First-principles data

Within DFT (r2SCAN), a Ga atom (bonded to 5 O; to 4 O without the defect; 3.53 Å from the defect) at interstitial H (charge +1; as a hydroxyl; nearest metals Ga at 2.3 Å, In at 2.5 Å, Zn at 2.5 Å, In at 2.8 Å and In at 3.4 Å) in InGaZnO4 in the amorphous state (remark: such values missed their lab check; a learned potential made the glass; includes a lasting rearrangement of the glass) is found to have a ⁷¹Ga quadrupole coupling C_Q (eQV_zz/h) of 12.2 MHz and a quadrupole asymmetry parameter η of 0.56.
AlCl* on Al/Ru-terminated RuAl(110) (in-plane cell area 1.01 nm²) was studied in rev-vdW-DF2 (remark: not checked against measurements; lies above a mixture of thinner and denser layers in rev-vdW-DF2), where its mean energy of adsorption per adsorbed species at 2.0 nm⁻² (more negative = stronger binding, zero = unbound) equals -3.18 eV, its mean energy of adsorption per adsorbed species at 3.9 nm⁻² (more negative = stronger binding, zero = unbound) equals -3.27 eV and its mean energy of adsorption per adsorbed species at 5.9 nm⁻² (more negative = stronger binding, zero = unbound) equals -3.37 eV.
A Zn atom (bonded to 4 O; 2.48 Å from the defect) at interstitial H (charge +1; as a hydroxyl; nearest metals Zn at 2.4 Å, Zn at 2.4 Å, Zn at 2.5 Å, Zn at 2.5 Å and Zn at 2.7 Å) in amorphous ternary oxide containing gallium and zinc in a mole ratio of 1 to 5 was studied in HSE06 on r2SCAN geometries (remark: such values missed their lab check; a learned potential made the glass), where its ⁶⁷Zn quadrupole coupling constant (C_Q) equals 20.0 MHz.
Within r2SCAN+rVV10, B3-type GaN with cation-site occupancies of 25% Be and 25% Zr (zero stress, one Ga24Be12Zr12N48 special quasirandom structure (SQS)) (remark: not checked against measurements) is found to have an energy difference from the wurtzite phase, E − E_wurtzite of 85.2 meV per formula unit.
Within DFT (r2SCAN), titanium on the boron site at the undissociated screw dislocation in cubic boron nitride in F-43m, #216 (b = 1/2⟨110⟩, ξ ∥ ⟨110⟩, lowest-energy core among those found, 10.2 Å of line per defect) (remark: this method missed its lab check in Si) is found to have a dislocation binding energy for a Fermi level 1.66 eV above the valence band maximum, positive if attractive of 2.35 eV and a dislocation binding energy for a Fermi level 3.68 eV above the valence band maximum, positive if attractive of 2.70 eV.
Within ωB97X-D3(BJ), the product adduct in the gas-phase ligand-exchange reaction of TiF4 with SiCl(CH3)3 to give TiClF3 and SiF(CH3)3 (in the singlet electronic state) is found to have a d(Si–F) for the bond formed by the reaction of 1.66 Å and a Mayer bond order of the Si–F bond formed in the reaction of 0.82.
Within r2SCAN+rVV10, the reaction 1/2 N2(g) → N(surface) on N adsorbed on clean Ag(111), coverage 1.2 nm⁻² (surface area of 0.86 nm² per cell) (remark: this method missed its lab check) is found to have an avg. reaction energy, zero to current coverage of 2.88 eV.
A N–Mg defect pair (N_O–Mg_Hf) in HZO in Pc, #7 (polar orthorhombic phase, Hf and Zr in alternate (001) planes, charge +2, spin 1/2, on the O site with 2 Hf and 1 Zr at a mean 2.11 Å, about C1 symmetry, nucleus: O with 1 N at 1.34 Å, 1 Mg at 2.09 Å, 1 Zr at 2.39 Å and 1 Hf at 2.89 Å, 1.34 Å from the atom with the most spin) was studied in r2SCAN on HSE06 geometries (remark: in a test radical the isotropic part was over 25% off the all-electron value), where its Fermi contact hyperfine coupling a_iso of ¹⁷O equals -31.2 MHz and its ¹⁷O dipolar hyperfine coupling T (A∥ = a_iso + 2T) equals -36.0 MHz.
Within LAK with a full core hole on r2SCAN geometries, an O atom (neighbours Zn at 2.01 Å (which has 4 O), Zn at 2.02 Å (4 O), In at 2.17 Å (5 O), In at 2.36 Å (5 O); 2.58 Å from the defect) at an O vacancy (charge +2; the missing O was bonded to 2 In and 2 Zn; nearest metals In at 2.4 Å, In at 2.5 Å, Zn at 2.5 Å, Zn at 2.9 Å and Zn at 2.9 Å) in amorphous ternary oxide containing indium and zinc in a mole ratio of 1 to 3 (1 eV smearing, energy calibration from the experimental ZnO peak position) (remark: not checked against measurements; a learned potential made the glass) is found to have an O K-edge absorption intensity at the top of peak 1 of 3 (as a cross section) of 1.11 Mb, a σ_abs at O K-edge peak 2 of 3 of 0.82 Mb and an absolute height of the 3rd of 3 oxygen K-edge absorption peaks of 0.38 Mb.
The band of the Mo-C stretch of C bonded to three Mo and O (one mode per cell) at the reacting site after the step Ru(dmbd)(CO)3 → Ru(dmbd)(CO)2* + CO* (dmbd = 2,3-dimethylbutadiene) on bare Mo(110) (1.1 nm² cell) was studied in r2SCAN+rVV10 (remark: such values missed their lab check in r2SCAN+rVV10; the product may have lower forms), where its harmonic frequency ω equals 413 cm-1 and its harmonic frequency ω of the deuterated analog (D for H) equals 413 cm-1.
cubic SrTiO3 (Pm-3m) with H at 2.08% of the O positions and a dopant density of 1.0 × 10²¹ /cm³ (periodic dopants in charge state q = 0, undoped lattice parameters from r2SCAN, w/o SOC) was studied in DFT (r2SCAN) (remark: not checked against measurements), where its carrier group velocity at the Fermi surface divided by that of the pristine host band, corrected for the array's zone folding equals 0.95, its Fermi-surface spectral weight of the unfolded band equals 98 %, its fraction of the band's weight on hydrogen at the Fermi surface equals 0.0 % and its percentage contribution of the replaced atom to the undoped band at the Fermi level equals 0.0 %.
the HO2⁻-mediated cleavage of the Si-N bond of the silicon nitride cluster model Si(NHSiH3)F2-NHSiH3 in water, the O-O bond of HO2⁻ staying intact (3 added explicit waters, c(etchant) = 1 mol/L, along the associative path) was studied in LC-ωPBE-D3(BJ)/SMD//B3LYP-D4 (remark: this method missed its lab check; in ωB97M-V/SMD it lies below a neighboring minimum, so is no barrier from that side), where its TS2 free energy referenced to the free reactants (H-transfer step, T = 25 °C) equals 0.8 kJ mol⁻¹.
Within PBEsol on r2SCAN geometries, an extra W atom in OSG (SiCOH) in which one quarter of the bridges are CH2 (average of the lowest-energy sites of the cells) (remark: not checked against measurements; the glass is a bond-switching model; inside a band) is found to have a (+2/+3) defect level above the top of the valence band of -0.62 eV.
N_O near the a-SiO2/a-InGaZnO4 interface (d = 2.5 Å from interface 1 into a-InGaZnO4, first shell 1 Ga / 1 In / 1 Zn) was studied in DFT (r2SCAN) (remark: one site in one model; a nearby site is lower; a lower state of another sort isn't counted; includes a wider rearrangement of the stack; not converged with the cell's size; an unsure charge correction; the same calculation in HSE06 missed its lab check), where its effective correlation energy U_eff at charge state +3 equals -0.56 eV.
Within r2SCAN+rVV10, a nitrided SiO2/Si0.75Ge0.25(110) (strained to Si) interfacial N dangling bond backed by two Si (0.3 Å into the amorphous SiO2 from interface 2, total charge 0, reaction: N-H + H′2 → N-H′ + HH′) (remark: one path at one site in one model; the same calculation in HSE06 missed its lab check) is found to have a forward reaction barrier of 3.22 eV, an activation energy of the reverse reaction of 3.22 eV and an energy of reaction (final minus initial state) of 0.00 eV.
Within B3LYP-D4/C-PCM with no outer waters, aqueous [Co(C2H7O7P2)(H2O)4]²⁺ (octahedral, singlet, ligand bound by 2 phosphoryl O, protonated at alcohol O and phosphoryl O ×3; ligand, in any protonation state: 1-hydroxyethane-1,1-diphosphonate) is found to have a d_min(Co–Ophosphoryl) of 1.883 Å, a longest Co–O(phosphoryl) distance of 1.902 Å, a length of the shortest Co–OH₂ bond of 1.921 Å and a longest Co–OH2 bond length of 1.933 Å.
Within RPBE//rev-vdW-DF2, Al(C2H5)3 on Al/Co-terminated CoAl(110) with 4.4 preadsorbed CO per nm² (in-plane cell area 0.91 nm²) (remark: the same calculation in rev-vdW-DF2 missed its lab check on clean surfaces; a bond is so stretched that an adsorbate may be little more than its pieces; a pose with a barely broken bond is lower; an adsorbed state may be short-lived; it may split as it lands) is found to have an adsorption energy E_ads (negative = bound) of 0.69 eV and a shift in adsorption energy vs. the clean surface (positive if weaker) of 0.94 eV.
Within B3LYP-D4/C-PCM, the second transition state in the aqueous cleavage of the Si-H bond of Si(SiH3)2(OH)-H (a cluster model of silicon) by HF with H3O⁺ (3 further explicit waters, etchant at 1 mol/L, its parts already together, associative path; at this point: Si-H breaks and 2 H transfers) is found to have a Si–H_LG distance (LG: leaving group) of 1.744 Å and an absolute value of the imaginary frequency of 871 cm-1.
Within HSE06-D3(BJ) on r2SCAN+rVV10 geometries, CdCl2 on ZrSe2 in antiparallel stacking halfway between AbC AcB and AbC BaC (stacking order: bottom → top, anions: uppercase, in-plane lattices: strained to match) (remark: not checked against measurements) is found to have an electrostatic potential of the top vacuum region relative to the bottom one of 48.3 mV.
Within r2SCAN + Landauer transport, Ag in fcc Rh (at the Σ3 (112)[1-10] STGB) (substitutional (Rh replaced), solute loading 5.65 atoms per nm²) (remark: this method missed its lab check on pure metals' clean boundaries; the solute changed the boundary's structure; may not be converged) is found to have a segregation-induced change in GB specific resistance of 0.175 fΩ m², an ASR (area-specific resistance) of 0.543 fΩ m², a mean electron reflectance of 55.7 % and a Landauer–Büttiker conductance per unit area of 1.026 ×10¹⁵ S/m².
Within HSE06 on r2SCAN+rVV10 geometries, antipolar orthorhombic (Pbca) Hf0.5Zr0.5O2 co-doped with 6.25 cat.% Y and 6.25 cat.% P (zero stress, one Hf14Zr14Y2P2O64 special quasirandom structure (SQS)) (remark: not checked against measurements) is found to have a total energy relative to the ferroelectric orthorhombic phase (Pca21) of 19.5 meV per formula unit.
Within r2SCAN-D4//ωB97X-D3(BJ), gaseous Mo(iPrCp) (name: (isopropylcyclopentadienyl)molybdenum) is found to have an adiabatic EA of 1.07 eV.
tetragonal titanium aluminide in P4/mmm, #123 (CuAu-type (L1_0), uniaxial strain along the (100) plane normal, no lateral relaxation) was studied in RPBE, where its tensile Cauchy stress σ at a strain of 18% equals 19.7 GPa.
An O atom (bonded to 1 In and 2 Ga; 3.41 Å from the defect) at an O vacancy holding one H (charge +1; as H on metal; the missing O was bonded to 1 In, 1 Ga and 1 Zn; nearest metals Ga at 1.7 Å, In at 2.0 Å, Zn at 3.2 Å, Ga at 3.2 Å and In at 3.7 Å) in amorphous phase of In-Ga-Zn-O with 3:2:1 cation stoichiometry was studied in LAK on r2SCAN geometries (remark: such values missed their lab check; a learned potential made the glass; includes a lasting rearrangement of the glass), where its ¹⁷O quadrupolar coupling constant C_Q equals 3.73 MHz.
Within RPBE//r2SCAN+rVV10, the reaction Cu(NH2)* + Cl* → Cu vacancy + CuCl(NH2)(g) at a top Cu atom (originally bonded to 4 Cl) on CuCl2(001) (1.67 nm² cell) (remark: not checked against measurements; a lower magnetic state may exist; its electronic state is in doubt) is found to have a desorption energy of the etching product of 1.29 eV.
A C atom (in C2H5; bonded to 3 H and C) of reacted ZnEt2 (split into C2H5Zn (on C and Si) and C2H5 (on Si)) on adsorbate-free 4H-SiC(11-20) surface (at a coverage of 0.93/nm²) was studied in r2SCAN ΔSCF on r2SCAN+rVV10 geometries (remark: its lab check passed, but had no case like this; other products may be lower), where its C 1s binding energy (referenced to the vacuum level of the adsorbate-free surface, calibrated to one measured line) equals 290.25 eV, its XPS chemical shift of C 1s from the substrate component equals 2.44 eV, its C 1s BE shift from the substrate line (initial-state part only) equals 0.80 eV and its final-state term of ΔEB(C 1s) relative to the substrate peak equals 1.64 eV.
Within binary-encounter-Bethe (BEB) theory on G0W0 levels//ωB97X-D3(BJ), gaseous TaHF3 (name: trifluorohydridotantalum) (remark: not checked against measurements) is found to have an electron collisional ionisation rate coefficient in a Maxwellian plasma with kT_e = 2 eV of 1.8e-16 m³/s, an electron collisional ionisation rate coefficient in a Maxwellian plasma with kT_e = 3 eV of 1.3e-15 m³/s, an electron collisional ionisation rate coefficient in a Maxwellian plasma with kT_e = 5 eV of 8.4e-15 m³/s and an electron collisional ionisation rate coefficient in a Maxwellian plasma with kT_e = 10 eV of 4.7e-14 m³/s.
Within LAK on r2SCAN geometries, an O atom (bonded to 2 In and 1 Ga; to 2 In and 2 Ga without the defect; 2.74 Å from the defect) at an O vacancy (charge +2; the missing O was bonded to 3 In and 1 Ga; nearest metals In at 2.3 Å, Ga at 2.4 Å, In at 2.6 Å, In at 2.8 Å and In at 3.8 Å) in amorphous In-Ga oxide (In:Ga = 1:1) (remark: such values missed their lab check; a learned potential made the glass) is found to have a ¹⁷O quadrupolar coupling constant C_Q of 5.31 MHz.
HNMe2 adsorbed on Ge(100)-(2×1), with one SH and one H on each dimer, and every SH on the same side of the row (associative (non-dissociative) adsorption at 0.78 nm⁻²) was studied in HSE06-D3//r2SCAN+rVV10 (remark: not checked against measurements; at best metastable, as a reacted form is lower in r2SCAN+rVV10), where its adsorption energy (negative if bound) equals -0.44 eV.
Within rev-vdW-DF2//r2SCAN+rVV10, the reaction Ga(NMe2)2* + F* + HNMe2(g) → Ga(NMe2)3* + HF(g) at a top Ga atom (originally bonded to 3 N and 3 F) on GaN(0001), with three F for every four top Ga atoms (1.40 nm² cell) (remark: not checked against measurements; a state may be metastable; includes a rearrangement of the surface; the polar slab has an unscreened field) is found to have a reaction energy of ligand uptake of 1.86 eV.
Within r2SCAN+rVV10, Ti diffusion along the coincidence interface of Ru(0001) with two sheets of graphene (surface cell ratio 13:16, relative rotation 13.9°, residual graphene strain -1% / -1%) (remark: the same calculation in r2SCAN missed its lab check; an idealized interface) is found to have a substitutional titanium energy relative to the most stable titanium state there of 0.00 eV and a relative energy of the substitutional Ti–vacancy pair on Ru sites, referenced to the most stable Ti state there of 1.10 eV.
Within DD-r2SCAN, a H–Zn defect pair (H_i–Zn_Sn) in tetragonal rutile tin dioxide (lowest-energy configuration for each charge state) (remark: not checked against measurements) is found to have a relaxation volume in charge state 0 of 3.6 Å^3.